First-principles data

compound  case  theory  remark  result
monoclinic hafnium(IV) oxide  F–Nb complex (F_O–Nb_Hf), charge +1, spin 1/2, on the O site with 3 Hf at a mean 2.08 Å, about C1 symmetry, nucleus: F with 2 Hf at 2.13 to 2.25 Å and 1 Nb at 2.22 Å, part of the defect, 2.22 Å from the atom with the most spin  DD-PBE0 on HSE06 geometries  -  a_iso(¹⁹F) 6.22 MHz; ¹⁹F axial hyperfine parameter (A∥ − a_iso)/2 22.9 MHz; spin density integrated over the atom's Voronoi cell 0.034 electrons
m-zirconium(IV) oxide  Cl–F complex (Cl_O–F_O), charge +1, spin 1/2, on the O site with 3 Zr at a mean 2.09 Å and the O site with 3 Zr at a mean 2.09 Å, about C1 symmetry, nucleus: F with 3 Zr at 2.17 to 2.30 Å, part of the defect, 2.3 Å from the atom with the most spin  r2SCAN on HSE06 geometries  in a test radical the isotropic part was over 25% off the all-electron value  a_iso(¹⁹F) 22.8 MHz; ¹⁹F axial hyperfine parameter (A∥ − a_iso)/2 14.4 MHz
hexagonal germanium(IV) oxide  Al–F complex (Al_Ge–F_O), charge +1, spin 1/2, about C1 symmetry, nucleus: F with 1 Al at 1.77 Å and 1 Ge at 1.88 Å, part of the defect, 2.87 Å from the atom with the most spin  PBEsol on HSE06 geometries  HSE06, which gave the structure, may spread the hole too far; in a test radical the isotropic part was over 25% off the all-electron value  a_iso(¹⁹F) -8.49 MHz; ¹⁹F axial hyperfine parameter (A∥ − a_iso)/2 1.15 MHz